Calculated properties

r2SCAN predicts that a C substitutional on N (CN) (next to 3 Mo and 3 Nb) in MoN4Nb2Ti [P-3m1] (25% C substitution) has an electronic DOS in a window of about ±0.4 eV centered on the Fermi energy of 0.432 states/eV per atom.
PBEsol predicts that a neutral Zr vacancy defect (VZr) in CHfN2Zr2 [P-3m1] (24-atom simulation cell) has an electronic DOS in a window of about ±0.4 eV centered on the Fermi energy of 0.164 states/eV per atom.
GFN1-xTB (tight binding) gives an As substitutional on S (AsS) (next to 3 Zr) in MoS4Zr [P-6m2] (1/16 substitution) (remark: doubtful: it relaxed to a cell whose proportions differ from the given one's by over 8%) an electronic DOS in a window of about ±0.4 eV centered on the Fermi energy of 0.350 states/eV per atom.
PBE gives hcp Zn [P63/mmc] an electronic DOS in a window of about ±0.4 eV centered on the Fermi energy of 0.242 states/eV per atom.
PBEsol gives a neutral Te vacancy defect (VTe) (4-fold site) in a sheet of lanthanum tritelluride (32-atom simulation cell) an electronic DOS in a window of about ±0.4 eV centered on the Fermi energy of 0.554 states/eV per atom.
optB88-vdW gives thorium [Fm-3m] an electronic DOS in a window of about ±0.4 eV centered on the Fermi energy of 1.495 states/eV per atom.
PBE predicts that a Ge substitutional on Si (GeSi) (next to 4 Si and 4 Zr) in zirconium disilicide [Cmcm] (25% Ge substitution) has an electronic DOS in a window of about ±0.4 eV centered on the Fermi energy of 0.265 states/eV per atom.
vdW-DF-cx predicts that neutral interstitial Mo (Mo_i) in MoNbTe4 [P-6m2] (24-atom simulation cell) (remark: doubtful) has an electronic DOS in a window of about ±0.4 eV centered on the Fermi energy of 0.356 states/eV per atom.
PW91 gives a Ga substitutional on Al (GaAl) in AlCuMoNi [Pmmm] (25% Ga substitution) an electronic DOS in a window of about ±0.4 eV centered on the Fermi energy of 0.956 states/eV per atom.
WC gives Hf3N4Sc [Pm-3m] (remark: doubtful) an electronic DOS in a window of about ±0.4 eV centered on the Fermi energy of 0.258 states/eV per atom.
LDA predicts that ordered W0.375Mo0.625N [P-6m2] has an electronic DOS in a window of about ±0.4 eV centered on the Fermi energy of 0.398 states/eV per atom.
TPSS predicts that neutral B at an interstitial site (B_i) in ε-zirconium(II) hydride (24-atom simulation cell) has an electronic DOS in a window of about ±0.4 eV centered on the Fermi energy of 0.275 states/eV per atom.
optB86b-vdW predicts that C3MoSi2 [P3m1] has an electronic DOS in a window of about ±0.4 eV centered on the Fermi energy of 0.339 states/eV per atom.
rVV10 gives a neutral Se vacancy (site 1 of 2) in Sn2S2SeTe [P1] (24-atom cell) an electronic DOS in a window of about ±0.4 eV centered on the Fermi energy of 0.333 states/eV per atom.
PBEsol predicts that a Nb substitutional on W (NbW) in GeSiTiW [Pmm2] (1/8 substitution) has an electronic DOS in a window of about ±0.4 eV centered on the Fermi energy of 0.481 states/eV per atom.
PBE gives WO2 [P21/c] an electronic DOS in a window of about ±0.4 eV centered on the Fermi energy of 0.238 states/eV per atom.
rev-vdW-DF2 predicts that ordered Ge0.875Si0.125 [R3] has an electronic DOS in a window of about ±0.4 eV centered on the Fermi energy of 0.191 states/eV per atom.
PBEsol+D3(BJ) predicts that AuInSeTe [R3m] has an electronic DOS in a window of about ±0.4 eV centered on the Fermi energy of 0.262 states/eV per atom.
r2SCAN predicts that S substituting for I in NaScN2I2 [P4/mbm] (25% S) has an electronic DOS in a window of about ±0.4 eV centered on the Fermi energy of 0.374 states/eV per atom.
r2SCAN predicts that a Pb substitutional on Na (PbNa) in Cu2Na [Fd-3m] (1/8 substitution) has an electronic DOS in a window of about ±0.4 eV centered on the Fermi energy of 0.308 states/eV per atom.
PBEsol predicts that a Bi substitutional on Mo (BiMo) in MoNTi [I41md] (25% Bi substitution) has an electronic DOS in a window of about ±0.4 eV centered on the Fermi energy of 0.672 states/eV per atom.
PBE predicts that C6Nb2Ta3W [P-62m] has an electronic DOS in a window of about ±0.4 eV centered on the Fermi energy of 0.698 states/eV per atom.
LDA gives a neutral S antisite on the Se site (SSe) (site 2 of 3) in Nb2S5Se3W2 [P3m1] (48-atom simulation cell) an electronic DOS in a window of about ±0.4 eV centered on the Fermi energy of 0.371 states/eV per atom.
PBEsol gives δ-niobium(III) nitride an electronic DOS in a window of about ±0.4 eV centered on the Fermi energy of 0.458 states/eV per atom.
r2SCAN predicts that Hf3Si2 [P4/mbm] has an electronic DOS in a window of about ±0.4 eV centered on the Fermi energy of 0.614 states/eV per atom.
rVV10 predicts that BrPTi [Pmmn] (remark: doubtful: the average over energy may be far from the value at the Fermi level itself, and can even change the other way) has an electronic DOS in a window of about ±0.4 eV centered on the Fermi energy of 0.267 states/eV per atom.
PBEsol gives a Mn substitutional on Ti (MnTi) in C14 Laves phase Fe2Ti (25% Mn substitution) an electronic DOS in a window of about ±0.4 eV centered on the Fermi energy of 1.214 states/eV per atom, a degree of spin polarisation around E_F of -5.56 %, a total spin moment m_s of the cell of 11.36 μ_B and a maximum spin magnetic moment on a single atom of 2.975 μ_B.
PBEsol gives a Zr substitutional on Hf (ZrHf) in C2HfNb [P4/mmm] (1/8 substitution) an electronic DOS in a window of about ±0.4 eV centered on the Fermi energy of 0.281 states/eV per atom.
r2SCAN predicts that Co substituting for Ru in Ru2Ni [P-3m1] (25% Co) has an electronic DOS in a window of about ±0.4 eV centered on the Fermi energy of 1.153 states/eV per atom, a degree of spin polarisation around E_F of -12.89 %, a total spin moment m_s of the cell of 3.584 μ_B and a maximum spin magnetic moment on a single atom of 2.030 μ_B.
r2SCAN predicts that a Ti substitutional on Nb (TiNb) in C2NbZr [R-3m] (1/7 substitution) has an electronic DOS in a window of about ±0.4 eV centered on the Fermi energy of 0.280 states/eV per atom.
PBE gives a neutral Ge vacancy defect (VGe) in ordered Sn0.5Ge0.25Si0.25 [R3m] (28-atom simulation cell) an electronic DOS in a window of about ±0.4 eV centered on the Fermi energy of 0.279 states/eV per atom.
vdW-DF-cx predicts that Si substituting for Bi in In2GaP2Bi [P3m1] (1 in 4) has an electronic DOS in a window of about ±0.4 eV centered on the Fermi energy of 0.111 states/eV per atom.